First-principles data

| formula | space group | functional | remark | mixing energy relative to LaYCd6 and LaYMg6 in the P4/mmm structure [meV atom⁻¹] |
|---|---|---|---|---|
| LaYMg4Cd2 | P4/mmm, No. 123 | vdW-DF-cx | doubtful: it includes the strain energy of another functional's geometry | 23.84 |